{"formula": "NpPN", "sg": "Cmcm", "xc": "r²SCAN", "resistivity times mean free path along worst axis [×10⁻¹⁶ Ω m²]": 540}
{"formula": "calcium tantalum vanadium nitride Ca3Ta3VN8", "sg": "R-3m", "xc": "r²SCAN", "resistivity times mean free path along worst axis [×10⁻¹⁶ Ω m²]": 42.2, "spin polarisation of current [%]": -34}
{"formula": "VPd5Au4", "sg": "P4/mmm", "xc": "r²SCAN", "resistivity times mean free path along worst axis [×10⁻¹⁶ Ω m²]": 31.9}
{"formula": "yttrium tin germanide YSnGe", "sg": "Cmcm", "xc": "r²SCAN", "resistivity times mean free path along worst axis [×10⁻¹⁶ Ω m²]": 31.6}
{"formula": "barium rhodium platinum arsenide Ba2RhPt3As4", "sg": "P-4m2", "xc": "r²SCAN", "resistivity times mean free path along worst axis [×10⁻¹⁶ Ω m²]": 87.6}
{"formula": "Sr2CaPd2 intermetallic", "sg": "Immm", "xc": "r²SCAN", "resistivity times mean free path along worst axis [×10⁻¹⁶ Ω m²]": 32.2}
{"formula": "Nb4Hf2C3S3", "sg": "C2/c", "xc": "r²SCAN", "resistivity times mean free path along worst axis [×10⁻¹⁶ Ω m²]": 47.2}
{"formula": "hafnium nickel iridium boride Hf2Ni2Ir4B", "sg": "I4/mmm", "xc": "r²SCAN", "resistivity times mean free path along worst axis [×10⁻¹⁶ Ω m²]": 32.4}
{"formula": "Cr12P7", "sg": "P-6", "xc": "r²SCAN", "resistivity times mean free path along worst axis [×10⁻¹⁶ Ω m²]": 48.4, "spin polarisation of current [%]": 7}
{"formula": "Mn3Co5 intermetallic", "sg": "Cmmm", "xc": "r²SCAN", "resistivity times mean free path along worst axis [×10⁻¹⁶ Ω m²]": 15.8, "spin polarisation of current [%]": 87}
{"formula": "YPd4Zn2Al", "sg": "R-3m", "xc": "r²SCAN", "resistivity times mean free path along worst axis [×10⁻¹⁶ Ω m²]": 15.5}
{"formula": "calcium iridium platinum nitride Ca2IrPtN", "sg": "P4/mmm", "xc": "r²SCAN", "resistivity times mean free path along worst axis [×10⁻¹⁶ Ω m²]": 60.0}
{"formula": "Ba2CuAu6Ge", "sg": "R-3m", "xc": "r²SCAN", "resistivity times mean free path along worst axis [×10⁻¹⁶ Ω m²]": 30.2}
{"formula": "Ni5GeB", "sg": "P4/mmm", "xc": "r²SCAN", "resistivity times mean free path along worst axis [×10⁻¹⁶ Ω m²]": 11.9, "spin polarisation of current [%]": -12}
{"formula": "potassium barium selenide K8BaSe6", "sg": "I-42m", "xc": "r2SCAN+rVV10", "resistivity times mean free path along worst axis [×10⁻¹⁶ Ω m²]": 345}
{"formula": "barium platinum boride BaPt4B", "sg": "Pnma", "xc": "r²SCAN", "resistivity times mean free path along worst axis [×10⁻¹⁶ Ω m²]": 57.7}
{"formula": "α-CeAl3", "sg": "P63/mmc", "xc": "r²SCAN", "resistivity times mean free path along worst axis [×10⁻¹⁶ Ω m²]": 31.0}
{"formula": "Ru2GeAs", "sg": "Pmc2_1", "xc": "r²SCAN", "resistivity times mean free path along worst axis [×10⁻¹⁶ Ω m²]": 42.9}
{"formula": "Sr6GaAl2 intermetallic", "sg": "Immm", "xc": "r²SCAN", "resistivity times mean free path along worst axis [×10⁻¹⁶ Ω m²]": 95.3, "spin polarisation of current [%]": 5}
{"formula": "FePd6Zn5 intermetallic", "sg": "C2/m", "xc": "r²SCAN", "resistivity times mean free path along worst axis [×10⁻¹⁶ Ω m²]": 35.0}
{"formula": "calcium palladium phosphide Ca2Pd6P", "sg": "R-3m", "xc": "r²SCAN", "resistivity times mean free path along worst axis [×10⁻¹⁶ Ω m²]": 24.0}
{"formula": "NiAuS2", "sg": "R-3m", "xc": "r²SCAN", "resistivity times mean free path along worst axis [×10⁻¹⁶ Ω m²]": 119}
{"formula": "Ru2RhAl3 intermetallic", "sg": "P4/mmm", "xc": "r²SCAN", "resistivity times mean free path along worst axis [×10⁻¹⁶ Ω m²]": 10.7}
{"formula": "Ag5Si2Te7", "sg": "C2", "xc": "r2SCAN+rVV10", "resistivity times mean free path along worst axis [×10⁻¹⁶ Ω m²]": 101}
{"formula": "Y6Sb5Se", "sg": "C2/m", "xc": "r2SCAN+rVV10", "resistivity times mean free path along worst axis [×10⁻¹⁶ Ω m²]": 41.1}
{"formula": "strontium calcium tin nitride SrCa6Sn3N2", "sg": "Cmmm", "xc": "r²SCAN", "resistivity times mean free path along worst axis [×10⁻¹⁶ Ω m²]": 469}
{"formula": "Zr4Ru2Rh intermetallic", "sg": "R-3m", "xc": "r²SCAN", "resistivity times mean free path along worst axis [×10⁻¹⁶ Ω m²]": 15.7}
{"formula": "BaGa2Sn2 intermetallic", "sg": "I4/mmm", "xc": "r²SCAN", "resistivity times mean free path along worst axis [×10⁻¹⁶ Ω m²]": 49.3}
{"formula": "SrMgAgGa2", "sg": "Imm2", "xc": "r²SCAN", "resistivity times mean free path along worst axis [×10⁻¹⁶ Ω m²]": 15.2}
{"formula": "NbPt6Zn", "sg": "P4/mmm", "xc": "r²SCAN", "resistivity times mean free path along worst axis [×10⁻¹⁶ Ω m²]": 19.0}
{"formula": "SrPd intermetallic", "sg": "Pnma", "xc": "r²SCAN", "resistivity times mean free path along worst axis [×10⁻¹⁶ Ω m²]": 159}
{"formula": "Y6P2SeS3", "sg": "C2/m", "xc": "r²SCAN", "resistivity times mean free path along worst axis [×10⁻¹⁶ Ω m²]": 26.3}